DFT results

compound  space group  system  theory  remark  formation energy per atom [eV/atom]
Fe2 Pb1  P6_3/mmc  -  GGA-PBEsol  -  0.5
C2 Hf1 Si1  R3m  -  r²SCAN  doubtful: it includes the strain energy of another functional's geometry  -0.1
Sn1 Y1 Zn1  Ima2  -  WC  doubtful: it includes the strain energy of another functional's geometry  -0.5
Ca1 Mo1 O6 Ti1  P312  -  GGA-PBEsol  -  -2.7
stannite-type Cu2HgSnSe4  -  -  GGA-PBEsol  -  -0.3
Ba2 Lu1 O6 V1  Fm-3m  -  PBE+U  -  -3.2
P3 Tl1 Y2  P-6m2  -  GGA-PBEsol  -  -0.8
Br4 Pd1 Pt1  Pc  -  LDA  -  -0.6
Ge1 Hf2 Ni3  P6_3/mmc  -  GGA-PBE  -  -0.6
S1 Se1 Sn1  -  two-dimensional structure  r²SCAN  -  -0.5
cesium cadmium triiodide  Pm-3m  -  GGA-PBEsol  -  -1.1
Hf2 In1 K1 Se6  Amm2  -  GGA-PBE  -  -0.9